First-principles data

Crystal & Space group & Theory & Mean distance from Mg to its nearest neighbour [Å] \\
\hline
Sr3Mg3Sn2O & P1 & PBEsol & 2.106 \\